Simulation summary

Crystal  Space group  Functional  Mixing energy relative to AlBiO₄ and AlSbO₄ in the Cmmm structure [meV atom⁻¹]
Al2BiSbO8  Immm  RPA@r2SCAN  2.601